Simulation summary

1. Si(001)-(2×1):H surface with SB steps of the rebonded type, bare only at the reaction site, reaction GeH3CH3(g) → GeH2CH3* + H* (dissociative adsorption) at two neighbouring rebonded atoms at a step's foot (bare Si and bare Si), 4.73 nm² supercell: HSE06-D3(BJ)//r²SCAN+rVV10 (remark: not checked against measurements) adsorption energy before reaction, E(adsorbed) − E(separated) -0.53 eV, reaction energy ΔE, separated reactants → product -2.82 eV
2. β-ZrF4(100), reaction Zr* + 4 F* + 2 Al(CH3)3(g) → Zr vacancy + ZrF2(CH3)2(g) + 2 AlF(CH3)2(g) at a top Zr atom (originally bonded to 6 F), 1.54 nm² cell: RPBE//r²SCAN+rVV10 (remark: r2SCAN+rVV10 missed its lab check on which materials etch) overall reaction energy per removed atom 1.28 eV
3. a-InGaZnO4 at a low density of 5.24 g/cm³, O atom (bonded to 1 In and 3 Zn; 3.16 Å from the defect) at an O vacancy holding one H (charge +1; as H on metal; the missing O was bonded to 1 In and 2 Zn; nearest metals In at 1.9 Å, Zn at 2.2 Å, Zn at 2.3 Å, Zn at 3.3 Å and In at 4.1 Å): DFT (r2SCAN) (remark: such values missed their lab check; a learned potential made the glass; includes a lasting rearrangement of the glass) electric quadrupole coupling constant C_Q of the O-17 nucleus 2.28 MHz, asymmetry ηQ of the quadrupole coupling tensor 0.74
4. amorphous SiO2 with 4.1 OH per 100 Å² of surface, Mo(CO)6 adsorbed on a full inhibitor layer of (dimethylamino)trimethylsilane (bound by SiMe3(NMe2) + H* → SiC3H9* + C2H7N; 2.8 per nm²), 1.45 nm² supercell, gas pressure 10 Pa: transition-state theory on optB88-vdW//r²SCAN+rVV10 (remark: not checked against measurements; one patch of a glass that a learned potential made; the slab has a lower form; with estimated vibrations) log10 of the fractional coverage of physisorbed or chemisorbed intact molecules in equilibrium with the gas at 250 °C, not counting reactions -6.3
5. bare (-111) surface of monoclinic HfO2, F atom (bonded to 2 Hf of the surface) of reacted NF3 (split into NO (with O from the slab, with no bond to the surface) and 3 × F (on Hf)), surface concentration Γ = 0.76 nm⁻²: r²SCAN on r²SCAN+rVV10 geometries (remark: other products may be lower) ground-state QTAIM charge of F -0.77 e, final-state partial charge on F from Bader analysis, including the charge of the core hole -0.01 e, extra electrons in the adsorbate's Bader volumes with the core hole relative to the ground state (overestimate of charge transfer) 0.22
6. gaseous NbCl2⁻, triplet, anion of: niobium dichloride: B2GP-PLYP-D3(BJ)//ωB97X-D3(BJ) (remark: the singlet is spin-contaminated, so the true gap is probably about twice this; a ground state's spin is unsure) singlet–triplet splitting ΔEST (singlet minus triplet, no ZPE) 0.23 eV
7. Ni5Ga3 in Cmmm, cell chosen so that a < b: DFT (PBEsol) (remark: not checked against measurements) λep 0.169, transport e-ph coupling strength in the a direction, λtr,a 0.203, electron–phonon transport coupling parameter λtr for current along b 0.197, transport EPC constant λtr (c axis) 0.179, logarithmic average phonon frequency ω_log 17.9 meV
8. amorphous In-Ga-Zn oxide (In:Ga:Zn = 4:2:3), In atom (bonded to 6 O; 3.39 Å from the defect) at an O vacancy (charge +2; the missing O was bonded to 2 In and 2 Ga; nearest metals Ga at 2.3 Å, In at 2.3 Å, Ga at 2.6 Å, In at 2.6 Å and In at 3.4 Å): HSE06 on r²SCAN geometries (remark: such values missed their lab check, which had only other elements; a learned potential made the glass) QCC C_Q for In-115 242 MHz
9. gaseous SnH(CF3), name: hydrido(trifluoromethyl)tin: r²SCAN-D4//ωB97X-D3(BJ) (remark: not checked against measurements) vertical IP 9.25 eV, AIE 8.78 eV, EA_v 1.75 eV, EA (adiabatic) 1.87 eV, vertical detachment energy of the anion 1.90 eV
10. Ru(0001), with a full layer of H in fcc hollows, C atom (in C5H9N2, which has no bond to the surface; bonded to 3 H and N; one of 2 alike) of reacted 1,3-dimethylimidazol-2-ylidene (turned into C5H9N2 (with H from the slab, with no bond to the surface)), coverage 0.99 per nm²: r²SCAN on r²SCAN+rVV10 geometries (remark: other products may be lower) ground-state QTAIM charge of C 0.29 e, range of initial-state C 1s core-level shifts among like atoms (max − min) 0.10 eV
11. bare RuAl(110), C atom (in C14H17Ru; bonded to 3 H and C; one of 2 alike) of reacted Ru(EtCp)2 (split into C14H17Ru (on Al and Ru) and H (on Ru)), coverage 1.00 per nm²: r²SCAN ΔSCF on r²SCAN+rVV10 geometries (remark: not checked against measurements; other products may be lower; the hole is probably overscreened in this small cell) core-level C 1s binding-energy shift (relative to C bonded to 3 H and C in gaseous Ru(EtCp)2, after adding the adsorbate-free surface's work function) -0.35 eV, final-state (screening) part of the C 1s shift (relative to C bonded to 3 H and C in gaseous Ru(EtCp)2, after adding the adsorbate-free surface's work function) -1.65 eV
12. Ge at the Σ3 (112)[1-10] symmetric tilt grain boundary in bcc Mo, one solute atom per 0.73 nm²: RPBE (remark: only its sign in r2SCAN was checked against measurements) ΔW_sep per solute atom (Rice-Wang), solute at the most stable site of either fracture surface, negative for embrittlement -1.59 eV
13. clean Cu(111), ordered monolayer of the phosphonic acid C6H6F9O3P (R-PO(OH)2 → RPO3H* + ½ H2, R = 1H,1H,2H,2H-perfluorohexyl), Γ = 3.04 molecules nm⁻², 1/cell: optB88-vdW on rev-vdW-DF2 geometries (remark: this kind of calculation missed its lab check; such changes were mostly too negative; noisy by about 0.05 eV) change in work function after coating (Δφ) 0.42 eV
14. cubic boron monoarsenide, Sn_As center, charge state -1, free-carrier scattering neglected, defect concentration 1 × 10²⁰ cm⁻³: r²SCAN + T-matrix and Boltzmann transport (remark: this method missed its lab check on dopants that give free carriers) average defect scattering rate of 1.5 THz phonons from mass contrast alone 0.088 ns⁻¹, average defect scattering rate of 2 THz phonons from mass contrast alone 0.32 ns⁻¹, average defect scattering rate of 3 THz phonons from mass contrast alone 2.9 ns⁻¹, average defect scattering rate of 4 THz phonons from mass contrast alone 26 ns⁻¹, average defect scattering rate of 6 THz phonons from mass contrast alone 26 ns⁻¹, average defect scattering rate of 8 THz phonons from mass contrast alone 26 ns⁻¹
15. reaction cyclo[CH2CH2CH2CH2CHCH]* → cyclo[CH2CH2CH2CHCHCH]* + H* on Al-terminated γ-TiAl(110): rev-vdW-DF2 (remark: this method missed its lab check) activation barrier relative to the adsorbed reactant 1.18 eV, energy of the activated complex relative to the reactant in the gas phase 0.60 eV
16. 4H-SiC (P63mc) doped with tellurium to 3.0×10²¹ cm⁻³ (6.25% of the carbon sites), periodically repeated neutral dopants, h site coordinated by 4 Si, r2SCAN lattice constants of the pristine host, site symmetry 3m, no SOC: DFT (r2SCAN) (remark: not checked against measurements; another form is close in energy, and other methods may prefer it; the valence band edge is ill-defined) theoretical mean energy of the Te p level in the gap (above the valence band edge) 0.59 eV, theoretical bottom of the Te p level in the gap (above the valence band edge) 0.26 eV, theoretical top of the Te p level in the gap (above the valence band edge) 1.08 eV, occupancy f of the Te-p gap level 100 %, share on Te of the Te p level in the gap 39 %
17. decomposition of MoO2Cl2* to MoO2Cl* + Cl* over silicon-terminated tetragonal MoSi2(112) with preadsorbed hydrogen (7.3 atoms/nm²), supercell area of 1.24 nm²: RPBE//rev-vdW-DF2 (remark: the surface itself rearranges; the layer rearranges into a higher form than its reference, and a lower one may exist) energy of the activated complex relative to the reactant in the gas phase -0.84 eV, TS energy shift, covered minus clean surface, gas-referenced 0.36 eV
18. amorphous phase of In-Ga-Zn-O with 1:4:1 cation stoichiometry, Ga atom (bonded to 4 O; 3.24 Å from the defect) at interstitial H (charge -1; as H on metal; nearest metals Ga at 1.6 Å, Ga at 1.7 Å, Ga at 2.9 Å, Ga at 3.1 Å and Ga at 3.2 Å): DFT (r2SCAN) (remark: such values missed their lab check; a learned potential made the glass; usually not the lowest form at this charge) ⁷¹Ga quadrupolar coupling constant C_Q 19.4 MHz, asymmetry ηQ of the quadrupole coupling tensor 0.27
19. bcc Mo(110) / C11b WSi2(110) junction, bottom-to-top order, 10:4 surface-cell match, maximum strain 0.7%, 5° twist between close-packed rows of successive crystals: DFT (r2SCAN) (remark: an idealized interface; a lower structure may exist) lower molybdenum net Bader charge per unit area 1.8 e/nm², areal net Bader charge of the upper WSi2 -1.8 e/nm²
20. gaseous GeCl2(OH2)⁺, doublet, cation of: aquadichlorogermanium: ωB97X-D3(BJ) Ge–Cl distance (center to ligand) 2.094 Å, distance between Ge and O 2.012 Å, Cl-Ge-Cl bond angle 118 deg, ∠Cl–Ge–O 98 deg
21. wurtzite GaN with Be on 8.33% of the cation sites and Ge on 8.33% of the cation sites, stress-free, one quasi-random Ga40Be4Ge4N48 cell, single domain: DFT (PBEsol) (remark: the same calculation in r2SCAN+rVV10 missed its lab check) piezoelectric charge constant d33 2.3 pm/V, piezoelectric charge constant d31 -1.3 pm/V, piezoelectric charge constant d15 -2.7 pm/V, d33,f piezo coefficient of a clamped thin film (c-axis direction) 1.71 pm/V
22. Lu-doped α-PbO2-type TiO2 (2 Lu_Ti + 1 V_O per 8 f.u.), minimum-energy configuration among those examined, at zero applied stress: HSE06 on r²SCAN+rVV10 geometries (remark: the same calculation in r2SCAN+rVV10 missed its lab check; the α-PbO2-type cell is probably only metastable; the α-PbO2-type cell is partly reconstructed; these methods wrongly put other TiO2 phases below rutile; the α-PbO2-type cell's phonons weren't tested) E_rel (rutile reference) -17.3 meV per formula unit
23. polar orthorhombic (Pca21) Hf0.5Zr0.5O2 with Ti on 6.25% of the cation sites, (111) film at 0% biaxial strain, one quasi-random Hf15Zr15Ti2O64 cell, uniform polarization reversal through the tetragonal structure: DFT (r2SCAN) (remark: the same calculation in r2SCAN+rVV10 missed its lab check; real films switch at far lower fields) intrinsic coercive field from max. dE/dP along the path, forward switching 11.1 MV/cm, backward-switching intrinsic Ec, from the steepest gradient of the energy–polarization path 13.3 MV/cm
24. gas-phase oxidative addition Ru(cod)(CO)2 + NH3 → RuH(NH2)(cod)(CO)2, cod: 1,5-cyclooctadiene: PW6B95-D3(BJ)//ωB97X-D3(BJ) (remark: the same calculation in ωB97M-V missed its lab check on activation energies) enthalpy of activation at 298 K (singlet pathway, from separated reactants) 92.6 kJ/mol
25. the gas-phase abstraction WOF4 + H → WOF3 + HF: ωB97X-D3(BJ) ΔS_rxn at 298 K and 1 bar 68.9 J/(mol K), zero-point energy difference (products minus reactants) 14.5 kJ/mol
26. gaseous SnMe2Cl2, name: dichlorodimethyltin: ωB97M-V//ωB97X-D3(BJ) contribution of carbon 2p atomic orbitals to the molecular orbital that loses an electron on vertical ionization 48 %, contribution of chlorine 3p atomic orbitals to the molecular orbital that loses an electron on vertical ionization 39 %, contribution of tin 5p atomic orbitals to the molecular orbital that loses an electron on vertical ionization 5 %, root-mean-square orbital radius r_rms of the electron removed by vertical ionization 2.3 Å
27. H_O in a-InGaO (In:Ga = 1:5), site-averaged, EF at the CBM, relative to ½O2 and ½H2: hybrid DFT (HSE06) (remark: a learned potential made the glass; not checked against measurements; some of its traps are shallow in r2SCAN, and may ionise in a larger cell) E^f (q = -1) 4.53 eV
28. β-trisilicon tetranitride, N_Si center, spin magnetic moments of 1 and 0 μB in charge states -4 and -5, respectively: DFT (r2SCAN) (remark: one charge is never the lowest (negative U); the same atoms are lower as another defect; an unsure charge correction; such barriers missed their lab check, and real ones can be far lower) classical barrier for electron capture at charge state -4 (configuration-coordinate diagram) 0.06 eV, Marcus-theory energy barrier to electron capture, initial charge -4 0.05 eV
29. alpha-Al2O3 in R-3c, interstitial Ru, in its lowest form at each charge: DD-r²SCAN (remark: the supercell may bias an open shell's anisotropy; not checked against measurements) lowest of the three principal elastic dipole components, charge +3, Fermi level pinned to the VBM (positive = lattice dilation) 15.6 eV, intermediate principal component of the defect elastic dipole in charge state +3, Fermi energy at the valence-band maximum, positive for a defect that expands the host 15.6 eV, P1 in the +3 charge state for EF = Ev (elastic dipole principal values ordered P1 ≥ P2 ≥ P3, positive for dilatation of the crystal) 62.1 eV
30. amorphous phase of In-Ga-Zn-O with 2:3:1 cation stoichiometry, O atom (bonded to 1 In and 2 Ga at 1.82 to 2.10 Å), quenched sample no. 2, free of defects: LAK on r²SCAN geometries (remark: such values missed their lab check; a learned potential made the glass) electric quadrupole coupling constant C_Q of the O-17 nucleus 4.68 MHz
31. the gas-phase reaction InBr3(py) → InBr3 + pyridine, py: pyridine: a collision-limit estimate on r²SCAN-D4//PBE0-D3(BJ) (remark: not checked against measurements) log10 of the upper-bound first-order rate constant (s⁻¹) in the high-pressure limit at 200 °C 4.1, log10 of the upper-bound first-order rate constant (s⁻¹) in the high-pressure limit at 300 °C 6.6, log10 of the upper-bound first-order rate constant (s⁻¹) in the high-pressure limit at 400 °C 8.3
32. gaseous Mo(NH2)3, name: triamidomolybdenum: CCSD(T)//ωB97X-D3(BJ) (remark: not checked against measurements; spin-contaminated) EA (adiabatic) 0.38 eV, vertical detachment energy of the anion 0.34 eV